La6AgAuO12 (C2/m) by DFT-HSE06 -> computed min. direct gap 2.652 eV
O2Sc3Sn (P63/mmc, no. 194), constrained to the Sc3SnN2 lattice by DFT-r2SCAN -> mean NN distance 2.386 angstrom, mean distance d_avg of the 6 nearest atoms from the O site 2.268 angstrom
ordered CdS0.25Se0.75 (Pmm2, no. 25) by DFT-r2SCAN -> computed min. direct gap 1.109 eV
Ni8N (Fm-3m), +1% uniaxial strain along [001] by rMS-RPBEl -> magnetization M 0.36 μB per atom
Hf4Ru5Zn (P4/mmm, no. 123), 5 GPa by DFT-HSE06 -> density of electronic states g(E) within roughly 0.2 eV on either side of the Fermi level 0.261 states/eV per atom
Fe3V (Pm-3n, no. 223) by PET-OMat-S (machine-learned potential) -> lowest optical phonon frequency at Γ (imaginary shown as negative) 145.9 cm^-1
MgMnSi (P4/nmm, no. 129), under uniaxial strain of +1.2% in the [001] direction by DFT-r2SCAN -> magnetization M 0.82 μB per atom
KO2V (C2/m, no. 12), constrained to the KCrO2 lattice by vdW-DF2 -> magnetization M 0.00 μB per atom